First-principles data

Formula; Space group; System; Functional; Remark; Result
SrCuF4; Cmc21; -; r2SCAN and HSE06; -; "electronic permittivity 2.29; ionic permittivity 5.94; refractive index 1.51; birefringence 0.057; reflectance below the gap 0.042; electronic polarisability 5.88 Å³ per formula unit"
CuBe2GaS4; I-42m; at T = 300 K; DFT-r2SCAN; -; "lattice thermal conductivity 20 W/(m K); isotopically pure lattice thermal conductivity 21 W/(m K); lattice thermal conductivity in 100 nm grains 8.4 W/(m K); lattice thermal diffusivity 9.7 mm²/s; isochoric heat capacity 2.07 MJ/(m³ K); heat capacity weighted anharmonic linewidth percent of frequency 0.78"
Ta3S4; P63/m; -; DFT-r2SCAN; -; "rms displacement along one axis at 0 K (Ta) 0.029 Å; rms displacement along one axis at 0 K (S) 0.044 Å"
c-Zr3N4; I-43d; Zr 3d5/2 core level; DFT-HSE06; -; binding energy from the valence band top 178.54 eV
monoclinic Y2MoO6; -; holes in the valence band; HSE06 + SOC; -; "Seebeck coefficient at 900 K (doping 1e+18 per cm³) 705 μV/K; Seebeck coefficient at 900 K (doping 1e+19 per cm³) 506 μV/K; Seebeck coefficient at 900 K (doping 1e+20 per cm³) 307 μV/K; Seebeck coefficient at 900 K (doping 1e+21 per cm³) 100 μV/K"
alpha-Na2PtO3; -; -; DFT-r2SCAN; -; "mean phonon frequency (Na) 234 cm-1; mean phonon frequency (Pt) 191 cm-1; mean phonon frequency (O) 460 cm-1"
ZnWN2; P63mc; -; DFT-r2SCAN; may be too low, without LO-TO splitting; highest phonon frequency 873 cm-1
Mg3Hf2ZrN6; C2/m; at T = 300 K; DFT-r2SCAN; -; "cubic forces at classical thermal displacements percent of harmonic 11; four phonon percent of heat carrying phonons scattering 7; tunnelling percent of conductivity 4"